Calculated properties

PET-OMat-S (machine-learned potential) predicts that In2GeS4 (I-4m2, #119) (at 4 GPa) has a V/N of 21 Å³/atom.
DFT (PBEsol) gives the Hf-Fe-Al compound HfFeAl5 (P4/mmm, #123) (at 2.5 GPa) a V/N of 15 Å³/atom.
DFT (PBEsol) predicts that Li9BiSb2 (Immm) (+0.75% biaxial strain in the (001) plane) has a V/N of 18 Å³/atom.
CHGNet 0.3.0 (machine-learned potential) predicts that Ba3SnHf2O9 (P4/mmm) (at 1.5 GPa) has a V/N of 15 Å³/atom.
PET-OMAD-S (machine-learned potential) predicts that zirconium nickel platinum germanide (Zr4NiPt3Ge4) (Pm, #6) has a V/N of 16 Å³/atom.
vdW-DF-cx predicts that yttrium palladium silicide (Y2Pd5Si2) (P4/mmm, #123) has a V/N of 17 Å³/atom.
HSE06 hybrid DFT gives Rb2SrSn2S4 (C2/m) (+1% biaxial strain in the (001) plane) a V/N of 31 Å³/atom.
HSE06+D3 predicts that ordered In0.75Ga0.25Te0.25Se0.75 (R3m, #160) (-0.8% uniaxial strain along [11-20]) has a V/N of 30 Å³/atom.